DFT-HSE06 gives RbLiSnCl6 in P312 (-0.8% biaxial strain in the (0001) plane) a lowest optical phonon frequency at Γ (imaginary shown as negative) of 47.40 cm^-1.
DFT-HSE06 predicts that Ni₂SiO₄ spinel (-1.5% biaxial strain in the (111) plane) has a lowest optical phonon frequency at Γ (imaginary shown as negative) of 170.3 cm^-1.